* Ge3Si (R3m): DFT-PBEsol (remark: without LO-TO splitting) highest phonon wavenumber at q = 0 (without LO–TO splitting) 395 1/cm